Calculated properties

Crystal  Symmetry  Case  Functional  Remark  Result
2H-MoS2 (P63/mmc) with F on 1% of the S sites (3.7×10²⁰ cm⁻³)  -  bulk layered crystal, periodic array of neutral dopants, at the undoped r2SCAN+rVV10 lattice, site symmetry m, no spin-orbit coupling  LAK on r2SCAN+rVV10 geometries  not checked against measurements; another form is close in energy, and other methods may prefer it  F-projected weight of the conduction-band edge 1.2 %; minority-spin CBM minus majority-spin CBM 0.002 eV
N at the coincidence interface of Cu(111) with Ta-terminated rock-salt TaN(111)  -  one solute atom per 0.72 nm², matched at 13:9 surface cells, rotated by 13.9°, TaN strained by -2.3% and -2.3%  PBEsol  the same calculation in r2SCAN missed its lab check; an idealized interface, with no sites tried inside the TaN; the partner has distorted; the conductor would break within itself first  change in Griffith work of interfacial separation per solute atom (Rice-Wang, negative if embrittling), solute on the TaN fracture surface -2.09 eV
gas-phase dissociative electron attachment e⁻ + BCl2(OtBu) → BCl2 + OtBu⁻  -  -  CCSD(T)//ωB97X-D3(BJ)  not checked against measurements  0 K thermochemical limit for the reaction 3.99 eV
reactant complex for gas-phase oxidative addition of SiHCl3 to Pt(CH3)2 to give PtH(SiCl3)(CH3)2  -  singlet state  ωB97M-V//ωB97X-D3(BJ)  not checked against measurements  relative enthalpy at 298 K (vs. separated reactants) -73.5 kJ mol⁻¹
GaN(0001) with θ(Cl) = 3/4 ML, 1 ML being one per top Ga  -  recoil ejection of Ga from the surface, kick along the outward normal to the Ga atom, which has 3 Ga-N and 2 Ga-Cl bonds to the surface and lies 2.12 Å below the highest atom, 1.05 nm² cell at 0 K, one trajectory after a recoil of 7.093 eV, the departing fragment being the kicked atoms with any ligands that hung on them, less any that have broken away  r2SCAN molecular dynamics  may be off, as the trajectory didn't conserve energy well  force pulling the departing fragment back at t = 219.34 fs 0.38 eV/Å; force pulling the departing fragment back at t = 373.72 fs -1.09 eV/Å; force pulling the departing fragment back at t = 424.24 fs 1.80 eV/Å; force pulling the departing fragment back at t = 488.8 fs -0.69 eV/Å
cubic Nb (columbium)  Im-3m, no. 229  Sb at a substitutional site (SbNb)  PBEsol on r2SCAN geometries  not checked against measurements  solution energy of Sb relative to bulk Sb -1.04 eV
N vacancy near the interface of SiO2 on Si3N4 (model 2)  -  interface 2, depth 6.3 Å into a-Si3N4, 3 silicon neighbors  HSE06  one site in one model; a metastable level; the glass itself may hold the carrier; the defect moves or rebonds away from this site; not converged with the cell's size; this method missed its lab check  -2/-3 CTL referenced to the VBM of amorphous SiO2 6.57 eV; conduction band minimum of amorphous SiO2 minus the (-2/-3) charge transition level 0.90 eV
Si/Ti-terminated Ti5Si3(0001) with one Si atom 2.6 Å below the surface replaced by W  -  -  BEEF-vdW on rescaled rev-vdW-DF2 geometries  the same calculation in rev-vdW-DF2 missed its lab check on pure metals; reference state: run without spin, though it may be magnetic  segregation energy E_seg with respect to the same type of site at a depth of 5.1 Å (negative if this site is favoured) -0.35 eV
breaking of the Ti-O bond by HCl(aq) in titanium silicate modeled as the cluster TiF3-OSi(OH)3  -  3 more waters included explicitly, 1 mol dm⁻³ etchant with its components already associated, metal first takes up the new ligand  r2SCAN-D4/SMD//B3LYP-D4  this method missed its lab check; includes the metal's uptake of water; the metal may hold too few waters; forms with a further bridge, which can be much lower, were left out  Gibbs free energy of the reactant complex relative to the separated reactants at 25 °C -36.1 kJ mol⁻¹; Gibbs free energy change at 25 °C from the separated reactants to transition state 1 (Ti-Cl bond-forming step) -2.4 kJ mol⁻¹; free-energy difference at 25 °C (first intermediate, with the bond intact and a non-water entering group attached to the metal, minus separated reactants) -31.3 kJ mol⁻¹; Gibbs energy ΔG of transition state 2 (transfer of hydrogen) relative to the infinitely separated reactants at 25 °C -26.9 kJ mol⁻¹; Gibbs free energy change at 25 °C from the separated reactants to the second intermediate, with the bond intact and a new non-water ligand on the metal center -30.2 kJ mol⁻¹; ΔG of the product complex vs. separated reactants (25 °C) -27.6 kJ mol⁻¹
amorphous oxide of In and Ga in the atomic ratio 1:2  -  O atom (bonded to 2 In and 2 Ga; to 1 In and 2 Ga without the defect; 3.46 Å from the defect) at interstitial H (charge -1; as a hydroxyl; nearest metals Ga at 2.4 Å, Ga at 2.4 Å, Ga at 2.5 Å, In at 2.6 Å and Ga at 3.1 Å)  r²SCAN  not checked against measurements; a learned potential made the glass; metals trap two of the electrons, and in HSE06 such forms are almost never as stable as charge +1; includes a lasting rearrangement of the glass; without the cell's charged background, about 0.2 eV higher per unit of positive charge; with the core hole its sign may differ  initial-state ΔBE(O 1s) vs. the O mean in the defect-free film -0.22 eV; initial-state O 1s core-level binding energy shift relative to the same atom in the defect-free structure 0.02 eV
t-hafnium(IV) oxide  -  Se-on-O substitution (SeO)  r²SCAN  this charge state isn't settled  distance between Se and its nearest neighbor Hf in the -2 charge state 2.48 Å; magnitude of the Se displacement from its lattice site for defect charge -2 0.35 Å; distance between Se and its nearest neighbor Hf in the -3 charge state 2.52 Å; magnitude of the Se displacement from its lattice site for defect charge -3 0.35 Å
metal–ferroelectric–metal stack (P4mm PbZr0.5Ti0.5O3 (001) film, TiC (001) electrodes, short-circuited)  -  17 cation planes thick, ending in (Zr,Ti)O2, ordered alloy, rock-salt TiC strained to fit the film, abrupt single-domain model  r2SCAN+rVV10  not checked against measurements; the electrode is strained by up to 7.7%; carriers spilled into the film in r2SCAN+rVV10, so barriers and fields reflect a pinned band edge, not the interface  out-of-plane polarization of the mid-film structure, evaluated at zero field 75.9 μC cm⁻²; electric displacement D at the film center 73.9 μC cm⁻²
beta-trisilicon tetranitride  -  complex formed by interstitial O and a P-on-Si substitution (O_i–P_Si), total spin moment of 0 μB in the +1 charge state and 1 μB in the 0 charge state, with a metastable structure in the +1 charge state  HISS  it has rearranged away from the named sites; the pair isn't bound at some charges  mass-weighted displacement ΔQ between charge states +1 and 0 4.05 amu^½ Å; largest single-atom relaxation between charge states +1 and 0 0.75 Å
Hf on Cu's site in amorphous Cu50Ta50  -  mean over sites  r²SCAN  not checked against measurements; a learned potential made the glass; only 1 site gave a value; sites were chosen for an easy hop of the host's atom  solute–vacancy binding energy for an adjacent Cu vacancy (positive = attraction) 0.00 eV; migration energy for exchange with a neighbouring Cu vacancy 0.65 eV
Ti(N(CH3)2)2Cl2 adsorbed on Si-terminated C54-TiSi2(111) precovered with 7.3 CH3 per nm²  -  in-plane cell area 1.36 nm²  RPBE//rev-vdW-DF2  the same calculation in rev-vdW-DF2 missed its lab check on clean surfaces; the surface itself rearranges; the layer rearranges into a lower form than its reference; an adsorbed state may be short-lived; the layer has a lower arrangement that the search missed; may include a further rebuilding of the surface  adsorption energy, with more negative values meaning stronger binding 0.33 eV
tetragonal HfSiO4 (hafnium(IV) silicate)  I41/amd, no. 141  complex formed by a Ti-on-Hf substitution and a N-on-O substitution (TiHf–NO), most stable geometry for each charge state  DD-r2SCAN  not checked against measurements  lowest eigenvalue of the elastic dipole tensor in charge state +1, with the Fermi level at the VBM (positive for lattice expansion) -10.8 eV; second-largest principal value of the elastic dipole tensor P_ij at q = +1 with the Fermi level at the valence band edge (positive sign for expansion) -4.4 eV; elastic dipole tensor, max. principal value (q = +1, E_F at VBM, > 0 for expansion) 0.5 eV
Mg-doped Σ7 (321)[-111] symmetric tilt grain boundary in fcc Ir  -  0.83 nm² per solute atom  PBEsol  only its sign in r2SCAN was checked against measurements  Rice-Wang ΔW_sep per solute, no solute migration to a better surface site after cleavage (< 0 embrittling) -0.26 eV
gallium vacancy near the interface of Al2SiO5 with the (0001) surface of GaN  -  0.8-Å depth in GaN relative to interface 1, (0001) (Ga-polar) GaN face adjoining Al2SiO5, bonded to 3 N plus 1 O atoms  HISS  one site in one model; a metastable level in HSE06; the defect moves or rebonds away from this site; includes a wider rearrangement of the stack; not converged with the cell's size; a broken-symmetry spin state; the same calculation in HSE06 missed its lab check  E_t − E_v (+3/0), GaN 1.57 eV
TiN(100) (clean surface)  -  C atom (in C2H5; bonded to 3 H and C) of the adsorbed product of the step ZnEt2 → ZnEt* + Et*, adsorbed at an areal density of 0.86/nm²  PBEsol ΔSCF on r2SCAN+rVV10 geometries  its lab check passed, but had no case like this; the product may have lower forms  C 1s binding energy (referenced to the Fermi level, calibrated to one measured line) 284.85 eV
oxygen diffusion along the CSL heterointerface of Ru(0001) and Ti-terminated TiN(111)  -  16:13 lattice match, 13.9° rotation, strains of 0.3% and 0.3% in TiN  r²SCAN  this method missed its lab check; an idealized interface  excess energy of O on a substitutional site over the most favorable O configuration there 1.34 eV; interstitial oxygen energy relative to the most stable oxygen state there 0.00 eV
monoclinic zirconium(IV) oxide  -  complex formed by an Y-on-Zr substitution and a N-on-O substitution (YZr–NO), charge -1, spin 1/2, on the O site with 4 Zr at a mean 2.21 Å, about C1 symmetry, nucleus: Y with 6 O at 2.15 to 2.34 Å and 1 N at 2.46 Å, part of the defect, 2.46 Å from the atom with the most spin  r2SCAN on HSE06 geometries  this charge is never the stable one  spin density integrated over the atom's Voronoi cell 0.030 electrons
lone N ad-atom on Os(0001)  -  -  PBEsol  not checked against measurements  atomic adsorption energy with respect to the isolated atom (negative means binding) -6.725 eV
IrO2/o-Hf0.5Zr0.5O2/IrO2 stack in short circuit ((001)-oriented Pca2_1 film, O-terminated (100) electrodes)  -  8 cation planes thick, ordered alloy, rutile IrO2 strained to fit the film, abrupt single-domain model, polarization counted from cubic fluorite, with 1 O added for each outermost cation at its top interface, polarized toward the top interface  RPBE on r2SCAN+rVV10 geometries  not checked against measurements; carriers spilled into the film in r2SCAN+rVV10, so barriers and fields reflect a pinned band edge, not the interface  E_⊥ in the film (normal to the film plane, negative if opposing P) 7.4 MV/cm
cluster of 6 nickel atoms on a silanized, (101)-oriented α-cristobalite SiO2 substrate with 2.4 trimethylsilyloxy and 2.4 OH groups per square nanometre  -  most stable isomer lying flat on the surface  r2SCAN+rVV10  may include a change of the surface itself; an atom lies within the surface; the flat form may be barely stable, or a saddle; the flat form isn't level  shortest Ni-Ni distance in the cluster 2.23 Å; d_min(H_surf) 1.82 Å; q_B(cluster) 0.36 e; μ_spin(cluster), Hirshfeld 4.1 μ_B; adhesion energy relative to the free cluster frozen in its supported geometry (positive = bound) 2.71 eV